First-principles data

## V2O3(SeO3)2 in P21/c
r²SCAN results
ratio of bulk modulus to shear modulus: 1.63
speed of sound (longitudinal): 4.62 km s⁻¹
shear-wave speed cs: 2.69 km s⁻¹
average sound velocity: 2.98 km s⁻¹
θD: 374 K
κph,min: 0.99 W/m·K